{"formula": "V-Co-Ni compound V2CoNi3", "sg": "P4/mmm", "xc": "PBEsol", "density of states within about 0.2 eV of the Fermi level [states/eV per atom]": 1.102, "spin polarisation near the Fermi level [%]": -28.56, "largest spin moment on one atom [μB]": 1.615, "shear modulus (Hill average) [GPa]": 100.0, "Young's modulus (Hill average) [GPa]": 261.8, "elastic constant C11 [GPa]": 422.4}